{"formula": "ZnInGaSe3S", "sg": "P1", "xc": "r²SCAN+rVV10 and r²SCAN", "remark": "signs depend on the cell's orientation", "piezoelectric constant e21 [C/m2]": 0.01, "piezoelectric constant e22 [C/m2]": 0.03, "piezoelectric constant e23 [C/m2]": 0.02, "piezoelectric constant e24 [C/m2]": -0.08, "piezoelectric constant e25 [C/m2]": 0.17, "piezoelectric constant e26 [C/m2]": 0.00}
{"formula": "SeS", "sg": "P1", "xc": "r²SCAN+rVV10 and r²SCAN", "remark": "signs depend on the cell's orientation", "piezoelectric constant e11 [C/m2]": -0.53, "piezoelectric constant e12 [C/m2]": 0.23, "piezoelectric constant e13 [C/m2]": -0.06, "piezoelectric constant e14 [C/m2]": -0.05, "piezoelectric constant e15 [C/m2]": -0.02, "piezoelectric constant e16 [C/m2]": -0.03}
{"formula": "BaVS3", "sg": "Cc", "xc": "r²SCAN and HSE06", "remark": "signs depend on the cell's orientation", "piezoelectric constant e31 [C/m2]": 0.20, "piezoelectric constant e32 [C/m2]": 0.10, "piezoelectric constant e33 [C/m2]": -0.29, "piezoelectric constant e35 [C/m2]": 0.06}
{"formula": "Mg2MnMoO6", "sg": "P1", "xc": "r²SCAN+U and HSE06", "remark": "signs depend on the cell's orientation", "piezoelectric constant e11 [C/m2]": -0.37, "piezoelectric constant e12 [C/m2]": 0.17, "piezoelectric constant e13 [C/m2]": 0.08, "piezoelectric constant e14 [C/m2]": 0.20, "piezoelectric constant e15 [C/m2]": 0.38, "piezoelectric constant e16 [C/m2]": -0.11}
{"formula": "Zn4MnSe4S", "sg": "Imm2", "xc": "r²SCAN and PBEsol+U", "remark": "signs depend on the cell's orientation", "piezoelectric constant e15 [C/m2]": 0.04, "piezoelectric constant e24 [C/m2]": -0.07, "piezoelectric constant e31 [C/m2]": 0.04, "piezoelectric constant e32 [C/m2]": -0.03, "piezoelectric constant e33 [C/m2]": 0.00}
{"formula": "melilite-type Ba2MgSi2O7", "xc": "r²SCAN", "remark": "signs depend on the cell's orientation", "piezoelectric constant e14 [C/m2]": 0.07, "piezoelectric constant e36 [C/m2]": -0.14}
{"formula": "Co3FeSe4", "sg": "Cm", "xc": "r²SCAN+U and HSE06", "remark": "signs depend on the cell's orientation", "piezoelectric constant e15 [C/m2]": -0.24, "piezoelectric constant e24 [C/m2]": 0.19, "piezoelectric constant e31 [C/m2]": -0.20, "piezoelectric constant e32 [C/m2]": 0.07, "piezoelectric constant e33 [C/m2]": -0.14}
{"formula": "MgZnSe2", "sg": "P-4m2", "xc": "r²SCAN+rVV10 and r²SCAN", "remark": "signs depend on the cell's orientation", "piezoelectric constant e15 [C/m2]": -0.17, "piezoelectric constant e31 [C/m2]": -0.13}
{"formula": "ordered inverse spinel Mg2SnO4", "sg": "P4122", "xc": "r²SCAN", "remark": "signs depend on the cell's orientation", "piezoelectric constant e14 [C/m2]": 0.01}
{"formula": "La5V2O12", "sg": "C2", "xc": "PBEsol+U", "remark": "signs depend on the cell's orientation", "piezoelectric constant e14 [C/m2]": -0.18, "piezoelectric constant e16 [C/m2]": 0.13, "piezoelectric constant e21 [C/m2]": -0.24, "piezoelectric constant e22 [C/m2]": -1.19, "piezoelectric constant e23 [C/m2]": -0.35, "piezoelectric constant e25 [C/m2]": 0.05}
{"formula": "BeZnSn2As4", "sg": "I-42m", "xc": "r²SCAN", "remark": "signs depend on the cell's orientation", "piezoelectric constant e14 [C/m2]": -0.07, "piezoelectric constant e36 [C/m2]": -0.03}
{"formula": "rhombohedral CsGeCl3", "sg": "R3m", "xc": "r²SCAN+rVV10 and r²SCAN", "remark": "signs depend on the cell's orientation", "piezoelectric constant e15 [C/m2]": -0.23, "piezoelectric constant e22 [C/m2]": 0.14, "piezoelectric constant e31 [C/m2]": -0.39, "piezoelectric constant e33 [C/m2]": -0.44}
{"formula": "AuSiP", "sg": "R3m", "xc": "r²SCAN", "remark": "signs depend on the cell's orientation", "piezoelectric constant e15 [C/m2]": -0.03, "piezoelectric constant e22 [C/m2]": 0.09, "piezoelectric constant e31 [C/m2]": -0.05, "piezoelectric constant e33 [C/m2]": 0.17}
{"formula": "BaSi6ON8", "sg": "Imm2", "xc": "r²SCAN", "remark": "signs depend on the cell's orientation", "piezoelectric constant e15 [C/m2]": 0.55, "piezoelectric constant e24 [C/m2]": -0.31, "piezoelectric constant e31 [C/m2]": 0.89, "piezoelectric constant e32 [C/m2]": -0.53, "piezoelectric constant e33 [C/m2]": 0.67}
{"formula": "Na2TiF6", "sg": "P321", "xc": "r²SCAN", "remark": "signs depend on the cell's orientation", "piezoelectric constant e11 [C/m2]": 0.06, "piezoelectric constant e14 [C/m2]": 0.08}
{"formula": "GeSbF5", "sg": "P1", "xc": "r²SCAN+rVV10 and r²SCAN", "remark": "signs depend on the cell's orientation", "piezoelectric constant e31 [C/m2]": -0.38, "piezoelectric constant e32 [C/m2]": -0.42, "piezoelectric constant e33 [C/m2]": -0.67, "piezoelectric constant e34 [C/m2]": 0.15, "piezoelectric constant e35 [C/m2]": -0.07, "piezoelectric constant e36 [C/m2]": -0.03}